Computed values

With HSE06, we obtain for SrPd2Ge2 in I4/mmm (r2SCAN structure) a ballistic conductance per unit area across the (001) plane of 0.633 ×10¹⁵ S/m², a ballistic conductance per unit area across the (100) plane of 0.679 ×10¹⁵ S/m², a ballistic conductance per unit area across the (110) plane of 0.648 ×10¹⁵ S/m², a ballistic conductance per unit area across the (101) plane of 0.684 ×10¹⁵ S/m² and a ballistic conductance per unit area across the (111) plane of 0.662 ×10¹⁵ S/m².

Calculations on tetragonal BaCu₂As₂ in No. 139 (after r2SCAN structural relaxation) with PBEsol yield a ballistic conductance per unit area across the (001) plane of 0.395 ×10¹⁵ S/m², a ballistic conductance per unit area across the (100) plane of 0.558 ×10¹⁵ S/m², a ballistic conductance per unit area across the (110) plane of 0.551 ×10¹⁵ S/m², a ballistic conductance per unit area across the (101) plane of 0.545 ×10¹⁵ S/m² and a ballistic conductance per unit area across the (111) plane of 0.550 ×10¹⁵ S/m².

Calculations on CrB-type vanadium monoboride in No. 63 with LAK (remark: not checked against measurements) yield a ballistic conductance per unit area across the (111) plane of 0.534 ×10¹⁵ S/m² and a ⟨G/A⟩ in the ballistic limit, averaged over all plane normals of 0.550 ×10¹⁵ S/m².

Calculations on hexagonal Zr₂NiP₂ in No. 194 (after r2SCAN structural relaxation) with r2SCAN yield a ballistic conductance per unit area across the (0001) plane of 0.158 ×10¹⁵ S/m², a ballistic conductance per unit area across the (10-10) plane of 0.177 ×10¹⁵ S/m², a ballistic conductance per unit area across the (11-20) plane of 0.174 ×10¹⁵ S/m² and a ballistic conductance per unit area across the (10-11) plane of 0.176 ×10¹⁵ S/m².

With LAK, we obtain for beta-zirconium monosilicide in No. 63 (remark: not checked against measurements) a ballistic conductance per unit area across the (001) plane of 0.345 ×10¹⁵ S/m², a ballistic conductance per unit area across the (100) plane of 0.305 ×10¹⁵ S/m², a ballistic conductance per unit area across the (010) plane of 0.296 ×10¹⁵ S/m², a ballistic conductance per unit area across the (110) plane of 0.311 ×10¹⁵ S/m², a ballistic conductance per unit area across the (101) plane of 0.305 ×10¹⁵ S/m² and a ballistic conductance per unit area across the (011) plane of 0.348 ×10¹⁵ S/m².

Calculations on orthorhombic Ba₃Al₂Sn₂ in No. 71 (r2SCAN-relaxed structure, a < b < c) with HSE06 yield a ballistic conductance per unit area across the (001) plane of 0.0446 ×10¹⁵ S/m², a ballistic conductance per unit area across the (100) plane of 0.187 ×10¹⁵ S/m², a ballistic conductance per unit area across the (010) plane of 0.149 ×10¹⁵ S/m², a ballistic conductance per unit area across the (110) plane of 0.181 ×10¹⁵ S/m², a ballistic conductance per unit area across the (101) plane of 0.183 ×10¹⁵ S/m² and a ballistic conductance per unit area across the (011) plane of 0.145 ×10¹⁵ S/m².

Calculations on orthorhombic SrNiGe₂ in No. 63 (relaxed using the r2SCAN functional, c the shortest axis and b the longest) with r2SCAN yield a ballistic conductance per unit area across the (111) plane of 0.603 ×10¹⁵ S/m².

With HSE06, we obtain for β-molybdenum monoboride (relaxed using the r2SCAN functional, c the shortest axis and b the longest) a ballistic conductance per unit area across the (111) plane of 1.02 ×10¹⁵ S/m².

Calculations on beta1-Cu₃Al (after r2SCAN structural relaxation) with r2SCAN (remark: the lattice has imaginary phonons at 295 K in one or more functionals) yield a ballistic conductance per unit area across the (001) plane of 1.04 ×10¹⁵ S/m², a ballistic conductance per unit area across the (110) plane of 1.02 ×10¹⁵ S/m² and a ballistic conductance per unit area across the (111) plane of 1.08 ×10¹⁵ S/m².

Calculations on beta-Mn-type Mo₃Re₂C (after r2SCAN structural relaxation) with PBEsol yield a ballistic conductance per unit area across the (001) plane of 0.404 ×10¹⁵ S/m², a ballistic conductance per unit area across the (110) plane of 0.382 ×10¹⁵ S/m² and a ballistic conductance per unit area across the (111) plane of 0.385 ×10¹⁵ S/m².

Calculations on LuAuAl in P-62m (r2SCAN structure) with HSE06 yield a ballistic conductance per unit area across the (0001) plane of 0.542 ×10¹⁵ S/m², a ballistic conductance per unit area across the (10-10) plane of 0.354 ×10¹⁵ S/m², a ballistic conductance per unit area across the (11-20) plane of 0.360 ×10¹⁵ S/m² and a ballistic conductance per unit area across the (10-11) plane of 0.543 ×10¹⁵ S/m².

With HSE06, we obtain for hcp magnesium in No. 194 (remark: not checked against measurements) a ballistic conductance per unit area across the (0001) plane of 0.738 ×10¹⁵ S/m², a ballistic conductance per unit area across the (10-10) plane of 0.698 ×10¹⁵ S/m², a ballistic conductance per unit area across the (11-20) plane of 0.708 ×10¹⁵ S/m², a ballistic conductance per unit area across the (10-11) plane of 0.724 ×10¹⁵ S/m² and a ⟨G/A⟩ in the ballistic limit, averaged over all plane normals of 0.733 ×10¹⁵ S/m².